DFT results

| crystal | system | method | remark | result |
|---|---|---|---|---|
| Pd at the Σ13 (510)[001] symmetric tilt grain boundary in bcc Mo | substituting for Mo 1.6 Å from the boundary plane, one solute atom per 0.76 nm² | DFT-r2SCAN | this method missed its lab check | segregation energy from a substitutional site in bulk Mo (negative if bound) -0.38 eV |
| Si at the coincidence boundary between Mo (001) and TiN (001) | solute substitution for Mo at a distance of 1.8 Å from the interface plane, one solute per 0.79 nm², 8:9 surface-cell coincidence, 45° rotation, strain on TiN -0.7% and -0.7% | DFT-r2SCAN | not checked against measurements; an idealized interface, with no sites tried inside the TiN | segregation energy from a substitutional site in bulk Mo (negative if bound) -1.86 eV |
| Ti at the Mo(110)/TaN(0001) coincidence interface with N-terminated WC-type TaN | on the most loosely packed Mo site, 1.05 nm²/solute, 15:14 matched surface cells, rotated 0.4°, TaN strained by 1.4%/-0.7% | DFT-r2SCAN | not checked against measurements; an idealized interface, with no sites tried inside the TaN | segregation energy from a substitutional site in bulk Mo (negative if bound) 0.18 eV |
| interfacial Si in the Mo(110)/Si₃N₄(0001) coincidence interface (beta polymorph of Si₃N₄) | interfacial solute density of one atom per 1.05 nm², 15:2 surface cells in coincidence at 19.5°, Si₃N₄ side strained by 3.6% and 1.5% | DFT-PBEsol | not checked against measurements; an idealized interface, with no sites tried inside the Si3N4 | segregation energy from a substitutional site in bulk Mo (negative if bound) (most stable site) -0.52 eV |
| interfacial W at coincident Mo(110)/Ti(0001) | substituting on the most open Mo site, one solute atom per 1.05 nm², matched at 15:14 surface cells, rotated by 0.4°, Ti strained by 1.4% and -0.6% | DFT-r2SCAN | not checked against measurements; an idealized interface, with no sites tried inside the Ti; the partner has distorted; a lower, rearranged form isn't counted | segregation energy from a substitutional site in bulk Mo (negative if bound) 0.08 eV |